Simulation summary

## Ti(NH2)Cl4* → Ti(HCl)(NH)Cl3* on N/Ti-terminated TiN(100)
rev-vdW-DF2 results
remark: this method puts whole depositions too far uphill
ΔE of reaction with adsorbates at infinite separation: 1.28 eV

## the reaction Rh(MeCp)(chd)* → Rh(chd)* + (MeCp)* on Rh(211), chd: 1,3-cyclohexadiene
rev-vdW-DF2 results
remark: this method puts whole depositions too far uphill
ΔE of reaction with adsorbates at infinite separation: -1.99 eV

## Si(100)-2×1:H, with a single H on every dimer atom, reaction Si-H* + Si2H6 → Si-SiH3* + SiH4, 1.18 nm² cell
ωB97M-V//r²SCAN+rVV10 results
remark: not checked against measurements
energy of the adsorbed products relative to the separated reactants: -0.55 eV
reaction energy between isolated reactants and isolated products: -0.33 eV
by-product desorption energy: 0.22 eV

## pristine Ru(0001), reaction Ru(EtCp)(NC4H4) → C11H12NRu* + H* (by C-H scission; Ru(EtCp)(NC4H4) = (ethylcyclopentadienyl)(pyrrolyl)ruthenium) at a full inhibitor layer of bis(dimethylamino)dimethylsilane (bound by SiMe2(NMe2)2 → SiC6H17N2* + ½ H2; 1.9 per nm²), 1.57 nm² cell
r²SCAN+rVV10 results
remark: not checked against measurements
energy of the adsorbed products relative to the separated reactants: -0.03 eV

## surface reaction CHCHCHC_ads → CCHCHC_ads + H_ads on NiAl(110), Al/Ni termination
rev-vdW-DF2 results
remark: not checked against measurements
ΔE of reaction with adsorbates at infinite separation: 0.29 eV

## amorphous Si3N4 with 4.3 NH2 and 4.3 NH per nm², etch step (*N)2Si(OH)2 + H2O(g) → (*N)Si(OH)3 + *NH (H2O breaking the Si-N back bond; once the site has reacted with 1 H2O), at the Si that starts bonded to O at 1.63, O at 1.66, N at 1.75 and N at 1.79 Å, whose 1.75 Å bond breaks, 1.16 nm² cell
RPBE//r²SCAN+rVV10 results
remark: not checked against measurements; its edge-sharing tetrahedra may be unusually reactive; one patch of a glass that a learned potential made; one site of one small amorphous model; the surface is metastable, as it has a lower form
ΔE_rxn from isolated reactants to product: 0.89 eV

## a-HfO2 slab with 6.7 surface OH per nm², reaction O-H* + B2H6 → O-B2H5* + H2, 1.19 nm² cell
r²SCAN+rVV10 results
remark: not checked against measurements; one patch of a glass that a learned potential made; other bonds change too
energy of the adsorbed products relative to the separated reactants: -0.69 eV
reaction energy between isolated reactants and isolated products: -0.60 eV
by-product desorption energy: 0.09 eV

## I atom transfer from adsorbed SiH3I to the Si-terminated C54-TiSi2(111) surface, leaving SiH3*
r²SCAN+rVV10//rev-vdW-DF2 results
remark: not checked against measurements; a pose with a barely broken bond is lower
ΔE of reaction with adsorbates at infinite separation: -0.74 eV

## a-Ta2O5 slab with 4.7 surface OH per nm², reaction [C4H12NSi]* + Ru(tmm)(CO)3 → [C4H12NSi]Ru(tmm)(CO)2* + CO (Ru(tmm)(CO)3 = tricarbonyl(trimethylenemethane)ruthenium) at a full inhibitor layer of bis(dimethylamino)dimethylsilane (bound by SiMe2(NMe2)2 + H* → SiC4H12N* + C2H7N; 3.1 per nm²), less one molecule per cell,, 1.27 nm² cell
rev-vdW-DF2//r²SCAN+rVV10 results
remark: not checked against measurements; one patch of a glass that a learned potential made; the slab has a lower form
energy of the adsorbed products relative to the separated reactants: 0.83 eV
reaction energy between isolated reactants and isolated products: 0.84 eV

## Ta(NH3)Br2(ads) → TaBr2(ads) + NH3(ads) on ε-TaN(10-11) (N termination)
r²SCAN+rVV10//rev-vdW-DF2 results
remark: this method puts whole depositions too far uphill
ΔE of reaction with adsorbates at infinite separation: -0.39 eV

## NH* + O* → OH* + N* on the mixed aluminum–scandium-terminated (111) surface of Al3Sc
r²SCAN+rVV10//rev-vdW-DF2 results
remark: not checked against measurements
ΔE of reaction with adsorbates at infinite separation: 1.64 eV

## Si0.5Ge0.5(100)-(2×1), with one F on each dimer atom, etch step (*Ge)2GeF2 → the surface without it + GeF2(g) (GeF2 leaving; once the site has reacted with 1 F2), 1.22 nm² cell
rev-vdW-DF2//r²SCAN+rVV10 results
remark: r2SCAN+rVV10 missed its lab check on desorption; one random arrangement of the alloy
reaction energy to the separated products: 1.45 eV
E_des of the gaseous product: 0.75 eV